DFT results

r2SCAN+D3(BJ) gives Br$_{6}$GePb (P312, #149) (at the lattice parameters of PbSnBr$_{6}$) a mean NN distance of 2.568 Å and an avg. NN distance at the Ge site (6 neighbors) of 2.503 Å.